Calculated properties

## KMn3O6 (Cmcm)
r²SCAN+U+rVV10 results
compression modulus: 68 GPa

## CrGeO3(OH) (Cc, monoclinic)
r2SCAN results
compression modulus: 200 GPa

## HfTi5C6 (C2/m, monoclinic)
r2SCAN results
compression modulus: 257 GPa

## Mo2Mn3Si (P63/mmc, hexagonal)
r2SCAN results
compression modulus: 190 GPa